| compound | space group | theory | result |
|---|---|---|---|
| parafransoletite (Ca$_3$Be$_2$(HPO$_4$)$_2$(PO$_4$)$_2$·4H$_2$O) | - | DFT (r2SCAN) | pressure coefficient of the band gap dE_g/dP 113 meV/GPa; computed band gap volume deformation potential -6.40 eV; computed logarithmic volume derivative of the minimum direct bandgap -5.74 eV; K 56.5 GPa |
| Y$_2$Pd$_3$Sn$_5$ | Cmc2$_1$, #36 | DFT (r2SCAN) | Bader volume averaged over Y sites 16.6 Å3; Bader volume averaged over Pd sites 22.2 Å3; Bader volume averaged over Sn sites 23.9 Å3 |